Computed values

orthorhombic barium oxide (BaO$_{2}$) in Cmcm (-2.4% uniaxial strain along [010]) was studied in DFT (PBEsol) (remark: doubtful), where its length of lattice vector a equals 6.077 Å, its cell length b equals 7.534 Å and its average transverse strain equals 0.665 %.

B19 VPt (+0.8% uniaxial strain along [010]) was studied in DFT (r2SCAN), where its average DOS within approximately ±0.2 eV of the Fermi level equals 0.969 states/eV per atom, its mean Fermi velocity ⟨v$_{F}$⟩ equals 3.242 10⁵ m/s, its E$_{strain}$ equals 1.254 meV/atom and its uniaxial stress (tension positive) equals 3.724 GPa.

Mg3Sc4Ir in P4/mmm was studied in hybrid DFT (HSE06), where its spin polarization near E$_{F}$ equals 6.08 %.

cubic intermetallic MgZrAuPd in F$\bar{4}$3m was studied in WC, where its average DOS within approximately ±0.2 eV of the Fermi level equals 0.698 states/eV per atom and its mean Fermi velocity ⟨v$_{F}$⟩ equals 4.764 10⁵ m/s.

SrMg2Au in Cmcm was studied in DFT (PBEsol), where its cell volume per atom equals 25 Å3/atom.

tetragonal AlB$_{4}$N$_{5}$ in I$\bar{4}$ (+1.5% biaxial strain in the (001) plane) was studied in PET-MAD-S 1.6 (machine-learned potential), where its average lattice thermal conductivity at 300 K equals 163.9 W/(m·K), its lattice thermal conductivity perpendicular to the c axis at 300 K equals 165.3 W/(m·K), its c-axis lattice thermal conductivity at 300 K equals 161.0 W/(m·K) and its average κ$_{L}$ at 300 K (isotopically pure) equals 176.7 W/(m·K).

Ti4SiSn in C2/m (on the lattice of Ti4AlSn) was studied in DFT (r2SCAN), where its electron-phonon coupling strength λ equals 0.504 and its 300 K electron mean free path equals 2.884 nm.

tetragonal intermetallic Mg$_{2}$YPt$_{2}$ in I4/mmm was studied in HISS, where its average DOS within approximately ±0.2 eV of the Fermi level equals 0.357 states/eV per atom.